With DFT (PBE), we obtain for the (111) cubic FeH6Sr2 surface (Fm-3m, cubic) (4.3 Å thick film) (remark: doubtful) a surface energy of 0.47 J/m2.

Calculations on the (11-20) surface of L11 NiCu (R-3m) (3.7 Å film) with BLYP yield a net magnetic moment of 0.22 μB/atom.